PBEsol predicts that Mg2Cu3Ge (R-3m, #166) has a theoretical band gap of 0.00 eV.
HSE06 predicts that Mg2SiGeSb4 (I-4) has a theoretical band gap of 1.09 eV.
mBJ gives Ga2Al3P3As2 (Imm2, #44) (at 1 GPa) a theoretical band gap of 2.22 eV.
PBEsol+DMFT predicts that Fe4Pt4AlGa (P2/m, #10) has a theoretical band gap of 0.00 eV.
DD-r2SCANH predicts that LuScInF7 (Amm2, #38) has a theoretical band gap of 6.65 eV.
AM05 predicts that NiCuSn4 (P4/mmm, #123) (+2.4% shear strain between [110] and [001]) has a theoretical band gap of 0.00 eV.
PBEsol predicts that CaTl2I4 (C2/m, #12) (-2.4% uniaxial strain along [010]) has a theoretical band gap of 2.29 eV.
r2SCAN+SOC predicts that YTi2N3 (P-3m1) has a theoretical band gap of 0.00 eV.
r²SCAN predicts that TaInS2 (P-6m2, #187) (+1.2% uniaxial strain along [0001]) has a theoretical band gap of 0.00 eV.
HSE06 predicts that KLi2F3 (Immm) (-0.8% biaxial strain in the (010) plane) has a theoretical band gap of 9.43 eV.
r2SCAN+D3(BJ)-ATM predicts that NaSbO2 (C2/c, #15) has a theoretical band gap of 1.79 eV.
LDA gives YScSbAsO8 (I-4m2, #119) a theoretical band gap of 2.77 eV.